homogeneous gas-phase protolytic reaction between Mo(CH2CHCH2)4 and N2H4 producing Mo(CH2CHCH2)3(NH2NH) and CH3CHCH2 by transition-state theory with Eckart tunneling on PW6B95-D3(BJ)//ωB97X-D3(BJ) (remark: the same calculation in ωB97M-V missed its lab check on rates) -> common logarithm of the high-pressure limiting rate coefficient in cm³ molecule⁻¹ s⁻¹ at 100 °C -27.3, common logarithm of the high-pressure limiting rate coefficient in cm³ molecule⁻¹ s⁻¹ at 200 °C -24.6, common logarithm of the high-pressure limiting rate coefficient in cm³ molecule⁻¹ s⁻¹ at 300 °C -22.8, common logarithm of the high-pressure limiting rate coefficient in cm³ molecule⁻¹ s⁻¹ at 400 °C -21.4
gas-phase ligand transfer SiH2Br2 + SiH4 → SiH3Br + SiH3Br by transition-state theory with Eckart tunneling on CCSD(T)//ωB97X-D3(BJ) (remark: not checked against measurements; its basis overbinds saddles with such heavy atoms, so the barrier is probably too low) -> common logarithm of the high-pressure limiting rate coefficient in cm³ molecule⁻¹ s⁻¹ at 100 °C -38.4, common logarithm of the high-pressure limiting rate coefficient in cm³ molecule⁻¹ s⁻¹ at 200 °C -32.9, common logarithm of the high-pressure limiting rate coefficient in cm³ molecule⁻¹ s⁻¹ at 300 °C -29.3, common logarithm of the high-pressure limiting rate coefficient in cm³ molecule⁻¹ s⁻¹ at 400 °C -26.8
gas-phase reaction between Sn(CH3)4 and SiHCl yielding the insertion product Sn(SiHClCH3)(CH3)3 by transition-state theory with Eckart tunneling on ωB97M-V//ωB97X-D3(BJ) (remark: this method missed its lab check on rates; may be far slower at low pressure) -> common logarithm of the high-pressure limiting rate coefficient in cm³ molecule⁻¹ s⁻¹ at 100 °C -17.6, common logarithm of the high-pressure limiting rate coefficient in cm³ molecule⁻¹ s⁻¹ at 200 °C -16.9, common logarithm of the high-pressure limiting rate coefficient in cm³ molecule⁻¹ s⁻¹ at 300 °C -16.4, common logarithm of the high-pressure limiting rate coefficient in cm³ molecule⁻¹ s⁻¹ at 400 °C -16.0
the gas-phase abstraction Rh(C2H4)2(acac) + Br → Rh(CH3C(O)CHC(CH2)O)(C2H4)2 + HBr, acac: acetylacetonate by transition-state theory with Eckart tunneling on ωB97M-V//ωB97X-D3(BJ) (remark: not checked against measurements; the pair may be trapped as a complex) -> common logarithm of the high-pressure limiting rate coefficient in cm³ molecule⁻¹ s⁻¹ at 100 °C -17.7, common logarithm of the high-pressure limiting rate coefficient in cm³ molecule⁻¹ s⁻¹ at 200 °C -16.4, common logarithm of the high-pressure limiting rate coefficient in cm³ molecule⁻¹ s⁻¹ at 300 °C -15.6, common logarithm of the high-pressure limiting rate coefficient in cm³ molecule⁻¹ s⁻¹ at 400 °C -14.9